Computed values

As₂Bi₃Ga₅ (space group No. 119)
functional: r2SCAN-L
remark: doubtful: it includes the strain energy of another functional's geometry
E_f: -0.12 eV/atom